DFT results

## NiSi2 (Fm-3m), free-standing 0.61 nm diameter [100] nanowire, 12 atoms per repeat, as Ni4Si8
RPBE on rescaled r²SCAN geometries results
remark: this method missed its lab check on elements' work functions; partly reconstructed from the ideal cut; run without spin, though it may be magnetic
work function: 4.67 eV

## H-saturated Ge(100)-(2×1) dimer surface, one H per dimer atom, reaction Ge-H* + ZnEt2 → Ge-ZnEt* + C2H6 (ligand exchange on a hydrogen-ended surface), surface cell area 1.28 nm²
r²SCAN+rVV10 results
bond distance of the new Zn-Ge bond in the product state: 2.36 Å

## RhAl (rhodium aluminide) (#221), free-standing (110) slab, 1.05 nm thick,, 5 atomic planes, ordered array of 8 O adatoms per nm² on the upper surface, at 300 K, current flow in the [001] direction
r²SCAN results
remark: not checked against measurements
ballistic-limit G/W (chemical potential shift Δμ = -0.2 eV): 8.70 G₀/nm
ballistic-limit G/W (chemical potential shift Δμ = -0.1 eV): 9.02 G₀/nm
ballistic-limit G/W (chemical potential shift Δμ = +0.1 eV): 8.18 G₀/nm
ballistic-limit G/W (chemical potential shift Δμ = +0.2 eV): 8.33 G₀/nm

## 5-atom Co cluster on the Cu(100) surface, lowest in energy among the flat-lying isomers
r²SCAN+rVV10 results
d_min(Co-Co) in the cluster: 2.33 Å
closest contact with a surface Cu atom: 2.39 Å
cluster net charge from Bader analysis: 0.44 e
Hirshfeld net spin population N↑ − N↓ of the cluster: 10.2 μ_B
cluster–support adhesion energy, E_adh (gas-phase cluster fixed in the adsorbed geometry as reference, positive for binding): 10.91 eV

## the reaction cyclo[C(CH2CH3)CH(O)CHCHCHCH]* → cyclo[C(CH2CH2)CH(O)CHCHCHCH]* + H* on Ru(10-15)
harmonic transition-state theory on r²SCAN+rVV10//rev-vdW-DF2 results
remark: the same calculation in rev-vdW-DF2 missed its lab check on barriers
log10 k_f(200 °C) in s⁻¹: 9.2
log10 k_f(300 °C) in s⁻¹: 9.8
log10 k_f(400 °C) in s⁻¹: 10.2
log10 of the reverse rate constant in s⁻¹ at 300 °C, per site at unit coverages: 5.5

## Σ49 (9-14)[11-2] symmetric tilt grain boundary in bcc W
r²SCAN results
r_void,max (void center to nearest nucleus): 2.24 Å

## thermal ALD of CoSi on Co/Si-terminated CoSi(100) using CoCl2, SiHCl3 and H2 in sequence, doses: 10 Pa for 2 s then 100 Pa for 10 s then 100 Pa for 10 s, with 5 s purges
a mean-field microkinetic model on rev-vdW-DF2 (worse than guessing on published processes) results
remark: this model missed its lab check; growth from the precursor alone may be false; some by-products' volatility is assumed; a dose's limit may be the assumed depth at some temperatures; near this end, growth may be false, as a reactant would probably just condense
lowest deposition temperature within the ALD window, scanned from 50 to 400 °C: 175 °C

## 5-layer stack of InSe in AbbA BccB AbbA BccB AbbA stacking, anion positions in capital letters, lowest atomic plane first
optB86b-vdW results
remark: not checked against measurements
calculated bandgap: 0.6 eV